DFT results

r2SCAN run on ZrTaOs (Imma, #74), 189Os Mössbauer effect finished: e²qQ for Os = 15.50 mm/s, electric field gradient Vzz at Os = 21.8 ×10²¹ V/m², ηQ(Os) = 0.90